First-principles data

Within r2SCAN, ReMn3B4 (Pm) is found to have a density of 9.13 g/cm³, a cohesion energy of 5.69 eV per atom and a density of states at the Fermi energy of 0.314 per eV per atom.
NiFe5O8 (P2/m) was studied in r2SCAN+U, where its density equals 5.11 g/cm³ and its decomposition energy (negative if stable) equals 51 meV/atom.